- tetragonal chromium(II,III) oxide (Cr3O4) in I4_1/amd: r2SCAN+U electron effective mass m* 1.40 m_e
- thiospinel MgS4Ti2: hybrid DFT (HSE06) calculated minimum vertical gap between the valence and conduction bands 1.16 eV
- tetragonal intermetallic TiTaPdCu in P4mm: DFT (r2SCAN) avg. Bader vol. (Ti) 10.2 Å³, avg. Bader vol. (Ta) 18.6 Å³, avg. Bader vol. (Pd) 18.5 Å³, avg. Bader vol. (Cu) 13.4 Å³
- orthorhombic barium holmium oxide (BaHo2O4) in Pnma: DFT (r2SCAN) ratio of bulk modulus to shear modulus 1.96, compressional wave velocity 5.16 km s⁻¹, transverse wave speed cT 2.85 km s⁻¹, Debye-averaged speed of sound 3.17 km s⁻¹, characteristic Debye temperature Θ 380 K, minimum lattice thermal conductivity κ_min 0.98 W/m-K
- Nb2Pd8Pt in C2/m: DFT (r2SCAN) stiffness coefficient c44 101 GPa, stiffness coefficient c55 57.5 GPa, stiffness coefficient c66 110 GPa, stiffness coefficient c15 -17.0 GPa, stiffness coefficient c25 5.5 GPa, stiffness coefficient c35 20.2 GPa
- tetragonal magnesium palladium zinc germanide (MgPd4Zn2Ge) in P4/mmm: DFT (r2SCAN) imaginary part of the dielectric constant due to interband transitions at 3 eV 7.5, imaginary part of the dielectric constant due to interband transitions at 5 eV 7.2
- orthorhombic intermetallic BaRhSn4 in Cmcm: DFT (r2SCAN) average volume per atom 26.0 Å^3/atom
- hexagonal strontium calcium gallium silicide (SrCaGa2Si2) in P6_3/mmc: DFT (r2SCAN) principal component of the electric field gradient at the strontium site 1.47 ×10²¹ V/m², quadrupole asymmetry parameter for strontium 0.00, magnitude of the Sr quadrupole coupling constant 10.9 MHz, highest Sr NQR frequency 1.81 MHz, principal component of the electric field gradient at the calcium site 0.74 ×10²¹ V/m², quadrupole asymmetry parameter for calcium 0.00
- rhombohedral intermetallic In6Ga8Sn in R-3: DFT (r2SCAN) distance between nearest gallium atoms 2.59 angstrom, distance between the nearest indium and gallium atoms 2.83 angstrom, distance between the nearest indium and tin atoms 3.04 angstrom
- Ho2RuB6 in Pbam: DFT (r2SCAN) principal component of the electric field gradient at the ruthenium site -3.17 ×10²¹ V/m², quadrupole asymmetry parameter for ruthenium 0.19, magnitude of the Ru quadrupole coupling constant 35.2 MHz, highest Ru NQR frequency 10.5 MHz
- Mn6CoNi in P4/mmm: r2SCAN + SOC Co orbital moment for magnetization along [110] 0.045 Bohr magnetons, Ni orbital moment for magnetization along [110] 0.024 Bohr magnetons, Co orbital moment for magnetization along [1 −1 0] 0.039 Bohr magnetons, Ni orbital moment for magnetization along [1 −1 0] 0.011 Bohr magnetons
- monoclinic intermetallic Cs2NaAu2 in C2/c: DFT (r2SCAN) density of electronic states at εF 0.35 per eV per atom
- monoclinic yttrium zinc platinum oxide (Y2ZnPtO6) in P2_1/c: DFT (r2SCAN) bulk modulus 186 GPa
- triclinic cerium iron silicide (CeFeSi2) in P-1: DFT (r2SCAN) log-log slope of magnetic moment versus volume 5.69, bulk modulus −V(∂P/∂V) 87.9 GPa
- hexagonal intermetallic CaMg5 in P6/mmm: DFT (r2SCAN) R(450 nm) 78 %, R(550 nm) 79 %, R(633 nm) 79 %, R(650 nm) 78 %
- orthorhombic MgNaO7P2Rb in Pna2_1: hybrid DFT (HSE06) calculated minimum vertical gap between the valence and conduction bands 6.17 eV, calculated SOC-corrected band gap 6.17 eV